[LAK with a full core hole on r2SCAN geometries] amorphous InGaZnO₄ with a low mass density of 5.53 g cm⁻³, O atom (of a hydroxyl; neighbours In at 2.13 Å (which has 6 O), In at 2.13 Å (5 O); H at 0.972 Å; 0.97 Å from the defect) at interstitial H (charge +1; as a hydroxyl; nearest metals In at 2.6 Å, In at 2.7 Å, Zn at 2.8 Å, Zn at 3.0 Å and In at 3.1 Å), broadening of 1 eV, energy axis shifted so the ZnO peak matches experiment (remark: such values missed their lab check; a learned potential made the glass): oxygen K-edge photoabsorption onset (defined by σ reaching 0.25 Mb) = 533.64 eV, normalized first moment of the O K-edge XAS spectrum over 528–548 eV = 539.00 eV, energy of the 1st of 2 peaks in the oxygen K-edge X-ray absorption spectrum = 535.3 eV, position of the 2nd of 2 oxygen K-edge absorption peaks = 538.6 eV